GGA-PBEsol run on SrIn4 [I4/mmm] finished: density of states within about 0.2 eV of the Fermi level = 0.274 states/eV per atom
r²SCAN run on trigonal AgCuSn2 [P-3m1] finished: density of states within about 0.2 eV of the Fermi level = 0.337 states/eV per atom, mean Fermi velocity = 10.58 10⁵ m/s, shear modulus (Hill average) = 29.48 GPa, Young's modulus (Hill average) = 78.12 GPa, elastic constant C11 = 112.3 GPa, elastic constant C12 = 63.99 GPa
LDA run on tetragonal IrCuAl2 [P4/mmm], constrained to the NiCuAl2 lattice finished: density of states within about 0.2 eV of the Fermi level = 0.237 states/eV per atom, mean Fermi velocity = 7.805 10⁵ m/s
AM05 run on hexagonal TiNbN2 [P-6m2] finished: density of states within about 0.2 eV of the Fermi level = 0.597 states/eV per atom, mean Fermi velocity = 2.530 10⁵ m/s
GGA-PBEsol run on B2 RhIn finished: density of states within about 0.2 eV of the Fermi level = 0.564 states/eV per atom, mean Fermi velocity = 4.045 10⁵ m/s, Drude plasma energy (mean over directions) = 4.979 eV, resistivity times mean free path, ρλ (mean over directions) = 12.04 10⁻¹⁶ Ω m²
LDA run on Cr3Si [Pm-3n] finished: density of states within about 0.2 eV of the Fermi level = 0.668 states/eV per atom
GGA-PBE run on B2 TiRu [Pm-3m], +1% biaxial strain in the (001) plane, other dimensions held finished: density of states within about 0.2 eV of the Fermi level = 0.269 states/eV per atom, mean Fermi velocity = 6.252 10⁵ m/s, energy relative to the unstrained cell = 4.665 meV/atom, mean in-plane stress, positive in tension = 5.022 GPa
LDA run on hexagonal NbZr3N4 [P-6m2] finished: density of states within about 0.2 eV of the Fermi level = 0.378 states/eV per atom
r²SCAN run on trigonal NbVC [P3m1] finished: density of states within about 0.2 eV of the Fermi level = 0.407 states/eV per atom, mean Fermi velocity = 2.622 10⁵ m/s, shear modulus (Hill average) = 100.7 GPa, Young's modulus (Hill average) = 263.8 GPa, elastic constant C11 = 428.3 GPa, elastic constant C12 = 148.0 GPa
GGA-PBE run on hexagonal WNbAlC [P-6m2] finished: density of states within about 0.2 eV of the Fermi level = 0.386 states/eV per atom
GGA-PBEsol run on rock-salt lanthanum phosphide, 4 GPa (remark: doubtful) finished: density of states within about 0.2 eV of the Fermi level = 0.129 states/eV per atom
GGA-PBEsol run on tetragonal ScAu2 [I4/mmm] finished: density of states within about 0.2 eV of the Fermi level = 0.353 states/eV per atom, mean Fermi velocity = 5.746 10⁵ m/s, shear modulus (Hill average) = 53.90 GPa, Young's modulus (Hill average) = 143.2 GPa, elastic constant C11 = 167.8 GPa, elastic constant C12 = 131.4 GPa
GGA-PBEsol run on WCu2Pt [P4/mmm] finished: density of states within about 0.2 eV of the Fermi level = 1.190 states/eV per atom, mean Fermi velocity = 2.794 10⁵ m/s, shear modulus (Hill average) = 35.83 GPa, Young's modulus (Hill average) = 102.1 GPa, elastic constant C11 = 308.3 GPa, elastic constant C12 = 243.1 GPa
GGA-PBEsol run on cubic Ta3InC [Pm-3m] finished: density of states within about 0.2 eV of the Fermi level = 1.355 states/eV per atom, shear modulus (Hill average) = 8.53 GPa, Young's modulus (Hill average) = 25.26 GPa, elastic constant C11 = 221.7 GPa, elastic constant C12 = 209.9 GPa, elastic constant C44 = 10.94 GPa
r²SCAN+rVV10 run on tetragonal LiCd2P2 [I4/mmm], constrained to the LiCu2P2 lattice finished: density of states within about 0.2 eV of the Fermi level = 0.331 states/eV per atom
r²SCAN run on SiC [P-6m2] finished: density of states within about 0.2 eV of the Fermi level = 0.262 states/eV per atom, mean Fermi velocity = 11.41 10⁵ m/s